First-principles data

When a Se-for-O substitution in Ga1 In1 O4 Zn1 (space group P2/m, no. 10) (cation-ordered structure, lowest-energy configuration for each charge state) is calculated with hybrid DFT (HSE06) (remark: not checked against measurements), the relaxation volume (charge 0) is 18.9 Å³, the slope of the formation energy with tensile biaxial strain in the (001) plane (charge 0) is -10 meV/% and the slope of the formation energy with tensile strain under uniaxial stress along [100] (charge 0) is -7 meV/%. We ran hybrid DFT (HSE06) on a Zn-for-Cu substitution in cuprite (Cu₂O) (minimum-energy configuration at every charge state) (remark: not checked against measurements) and found that its relaxation volume (charge 0) is 3.7 Å³.